Computed values

* AlCl3 adsorbed on GaN(10-10), with one OH on each top Ga and one H on each top N, coverage 1.01 per nm², intact: rev-vdW-DF2//r²SCAN+rVV10 (remark: not checked against measurements; at best metastable, as a reacted form is lower in r2SCAN+rVV10) adsorption energy relative to ½ Al2Cl6 -1.51 eV
* C/Nb(110), 1.6 C atoms/nm², most stable site: r²SCAN+rVV10 on rescaled rev-vdW-DF2 geometries (remark: the same calculation in rev-vdW-DF2 missed its lab check on pure metals) E_ads = E(slab + C) − E(slab) − [E(CH4, gas) − 2 E(H2, gas)] 0.30 eV
* one Ar atom on free-standing monolayer 1H-MoS2 with O in place of one S of the upper face: HSE06-D3(BJ) on r²SCAN+rVV10 geometries (remark: r2SCAN+rVV10 missed its lab check on the few such cases measured) adsorption energy (in its physisorption well on the upper side, negative if bound) -0.176 eV
* adsorbate-free Ge-terminated Si(001) surface with 2×1 periodicity, reaction P2(g) → P2* (adsorption of a growth species), 2.36 nm² cell: HSE06-D3(BJ)//r²SCAN+rVV10 (remark: not checked against measurements) Ead (< 0 for a bound adsorbate) -2.61 eV
* AlCl3 adsorbed on bare hexagonal La2O3(0001), coverage 0.83 per nm², intact: rev-vdW-DF2//r²SCAN+rVV10 (remark: not checked against measurements) adsorption energy relative to ½ Al2Cl6 -2.54 eV
* AlMe2Cl adsorbed on Si(100)-(2×1), with one H on each dimer atom, coverage 0.85 per nm², intact: ωB97M-V//r²SCAN+rVV10 (remark: not checked against measurements) energy of adsorption from one-half of an isolated [(CH3)2AlCl]2 molecule 0.03 eV
* single Cl2 molecule on freestanding graphene with a pore formed by removing two fused rings (ten carbons) and capping each of the 8 edge atoms with one H: rev-vdW-DF2 on r²SCAN+rVV10 geometries (remark: r2SCAN+rVV10 missed its lab check on the few such cases measured; the molecule can also react with the sheet) physisorption energy (negative if bound) -0.410 eV
* AlCl3 adsorbed on AlN(10-10), with one OH on each top Al and one H on each top N, coverage 1.08 per nm², intact: rev-vdW-DF2//r²SCAN+rVV10 (remark: not checked against measurements; the surface is metastable, as it has a lower form; a bond of the surface opens) adsorption energy relative to ½ Al2Cl6 -1.43 eV
* monomeric TMA on germanium(100)-(2×1) with one Cl atom on each dimer atom, coverage 0.78 per nm², intact: rev-vdW-DF2//r²SCAN+rVV10 (remark: not checked against measurements; at best metastable, as a reacted form is lower in r2SCAN+rVV10) E(adsorbate/surface) − E(surface) − ½E(Al2Me6) 0.09 eV
* AlMe3 adsorbed on α-cristobalite SiO2(101) with 2.4 OSiMe3 and 2.4 OH per nm², coverage 0.61 per nm², intact: r²SCAN+rVV10 (remark: not checked against measurements; distant slab atoms move, so it may depend on the cell's size; one of several forms of this termination) E(adsorbate/surface) − E(surface) − ½E(Al2Me6) -0.42 eV
* AlMe2Cl adsorbed on bare amorphous InGaZnO4, coverage 0.86 per nm², intact: rev-vdW-DF2//r²SCAN+rVV10 (remark: not checked against measurements; one small patch, and a learned potential made the glass; at best metastable, as a reacted form is lower in r2SCAN+rVV10) energy of adsorption from one-half of an isolated [(CH3)2AlCl]2 molecule -2.02 eV
* adsorbate-free As-terminated Si(001) surface with 2×1 periodicity, reaction As2(g) → As2* (adsorption of a growth species), 2.36 nm² cell: rev-vdW-DF2//r²SCAN+rVV10 (remark: not checked against measurements; includes a rearrangement of the surface) Ead (< 0 for a bound adsorbate) -0.52 eV
* AlMe3 adsorbed on β-Si3N4(10-10) with 4.5 NH2 and 4.5 NH per nm², coverage 0.76 per nm², intact: rev-vdW-DF2//r²SCAN+rVV10 (remark: not checked against measurements) E(adsorbate/surface) − E(surface) − ½E(Al2Me6) -1.01 eV
* adsorbed AlCl3 on the O-terminated TiN(111) surface, where O fully occupies the next N layer and every third O carries one H, coverage 1.08 per nm², intact: r²SCAN+rVV10 (remark: not checked against measurements; an idealized termination) adsorption energy relative to ½ Al2Cl6 -1.82 eV
* one HCl molecule on free-standing monolayer h-BN with a ten-atom hole (two fused rings) whose 8 rim atoms each carry one H, the relaxed defect's two sides differ, and one is called the upper: HSE06-D3(BJ) on r²SCAN+rVV10 geometries (remark: r2SCAN+rVV10 missed its lab check on the few such cases measured) adsorption energy (in its physisorption well on the upper side, negative if bound) -0.213 eV, adsorption energy (in its physisorption well on the way out below, negative if bound) -0.207 eV
* adsorbate-free InN(11-20), reaction GaCH3(g) → GaCH3* (adsorption of a growth species), 1.40 nm² cell: rev-vdW-DF2//r²SCAN+rVV10 (remark: not checked against measurements) Ead (< 0 for a bound adsorbate) -2.31 eV